DFT results

formula  space group  case  theory  remark  result
amorphous Ga-Zn oxide (Ga:Zn = 2:1)  -  Ga atom (bonded to 4 O and 1 H; to 4 O without the defect; 2.10 Å from the defect) at an O vacancy with one H 2.0 Å away (charge -1; as H on metal; the missing O was bonded to 2 Ga and 2 Zn; the metals nearest to the vacant site are Ga at 1.5 Å, Zn at 1.6 Å, Ga at 2.0 Å, Zn at 2.7 Å and Zn at 2.8 Å)  DFT-r2SCAN  not checked against measurements; a learned potential made the glass; metals trap two of the electrons; without the cell's charged background, about 0.2 eV higher per unit of positive charge; with the core hole its sign may differ  initial-state Ga 1s core-level binding energy shift relative to the Ga average in the defect-free film -0.41 eV; Ga 1s binding energy shift in the initial-state approximation, relative to the same atom without the defect -0.03 eV
bixbyite indium sesquioxide  -  N–Si complex (NO–SiIn), ground-state structure at each charge state q  DFT-HSE06  an unsure charge correction; not checked against measurements  pressure coefficient of the energy separation from the VBM up to the (+4/+3) level -63 meV/GPa; pressure dependence of the (+4/+3) level depth below E_C, d(E_C − E_T)/dP 100 meV/GPa
gas-phase ligand exchange between MoI₄ and SiCl₄ to form MoClI₃ and SiCl₃I  -  -  ωB97M-V//ωB97X-D3(BJ)  -  Eckart tunneling coefficient of the highest-lying transition state at 100 °C 1; Eckart tunneling coefficient of the highest-lying transition state at 200 °C 1; Eckart tunneling coefficient of the highest-lying transition state at 300 °C 1; Eckart tunneling coefficient of the highest-lying transition state at 400 °C 1
ScAl  Pm-3m  free-standing 2.87 nm thick (100) film, 17 atomic layers, both faces Al-terminated  DFT-r2SCAN  not checked against measurements  excess energy with respect to bulk at 0 K with metallic aluminum as the reference for surplus atoms 0.102 eV/atom; surface energy per nominal area at 0 K (excess atoms referenced to Al metal) 1.22 J m-2
Ge(110) with a monolayer of H (one on each outermost Ge atom)  -  etch step (*Ge)(*GeH)2Ge(OH) + H2O(g) → (*GeH)2Ge(OH)2 + *GeH (H2O breaking the Ge-Ge back bond), 1.36 nm² slab model  r2SCAN+rVV10  this method missed its lab check on barriers; a higher saddle may lie on the way; the saddle covers only part of the step  activation energy E_a with respect to the adsorbed reactant state 1.44 eV; ΔE‡ measured from the separated reactants 1.07 eV; E_a (reverse) 0.77 eV
chlorinated α-Al2O3(0001), with 5.1 terminal Cl and 5.1 bridging OH per nm²  -  reaction O-H* + AlCl3 → O-AlCl2* + HCl (first ligand exchange), 1.37 nm² cell  transition-state theory on r2SCAN+rVV10  this method missed its lab check on barriers; a higher saddle may lie on the way  log10(r/s⁻¹) per free site from the gas at 1 Torr and 100 °C -14.1; log10(r/s⁻¹) per free site from the gas at 1 Torr and 200 °C -11.2; log10(r/s⁻¹) per free site from the gas at 1 Torr and 300 °C -9.3; log10(r/s⁻¹) per free site from the gas at 1 Torr and 400 °C -8.0; log10(k/s⁻¹) from the adsorbed state at 100 °C -11.3; log10(k/s⁻¹) from the adsorbed state at 200 °C -6.6
bare GaN(10-10)  -  etch step CF3I(g) → CF3 (on 1 Ga) + I (on 1 Ga), where the CF3 is held only through its F, with no bond from its C to the surface (CF3I breaking its C-I bond), 0.99 nm² cell  rev-vdW-DF2//r2SCAN+rVV10  not checked against measurements; a far lower form of the product probably exists  ΔE (separated reactants → product) 0.58 eV
tetragonal zirconium(IV) silicate  No. 141  Y substituting for Zr (YZr), charge 0, spin 1/2, about C1 symmetry, nucleus: Zr with 8 O at 2.06 to 2.31 Å, 2.13 Å from the atom with the most spin  PBEsol on HSE06 geometries  the defect's images may have set the spin's place  ⁹¹Zr quadrupole coupling constant C_Q -23.4 MHz; integrated spin magnetization in the atom's Voronoi volume -0.009 electrons
the aqueous cleavage of the Si-N bond of Si(NH2)2(OH)-NHSiH3 (a cluster model of silicon nitride) by HF with acetic acid  -  3 further explicit waters, etchant at 1 mol/L, its parts already together, associative path  B3LYP-D4/C-PCM  this method missed its lab check; probably overstates the barrier, as another protonated group would leave first; ωB97M-V's Si-N barriers are far below those from measured etch rates  Gibbs free energy at 25 °C of the upper point relative to the lower point (points taken from the ωB97M-V barrier) 21.6 kJ/mol
cubic platinum dialuminide  No. 225  fluorite phase, constant 2 GPa hydrostatic tensile prestress, uniaxial tension along [100] with all other stresses relaxed, stress and strain measured from the prestressed state  DFT-r2SCAN  -  frequency of the softest non-translational phonon mode in a small supercell under 7.5% tensile strain (negative values denote imaginary modes) 1.53 THz
clean rutile GeO₂(110) slab  -  ordered monolayer of the carboxylic acid C7H6O2 (R-COOH → RCOO* + H*, R = phenyl, H* on a surface anion), grafting density 3.74 molecules/nm², 2 per simulation cell  optB88-vdW on rev-vdW-DF2 geometries  this kind of calculation missed its lab check; sensitive to the slab's thickness; such changes were mostly too negative  work function shift ΔΦ on coating (vacuum-level step, excluding band bending) -2.82 eV
substitutional N on an O site with added H near the amorphous Al₂O₃/amorphous InGaZnO₄ interface  -  at a depth of 0.6 Å in amorphous InGaZnO₄ from interface 2  DFT-r2SCAN  one site in one model; includes a wider rearrangement of the stack; an unsure charge correction; its depth differs with its charge; the passivant doesn't stay bonded at the defect; not checked against measurements  energy to release H to an interstitial site 4.7 Å into amorphous InGaZnO₄, Fermi level at the VBM of amorphous InGaZnO₄ -0.77 eV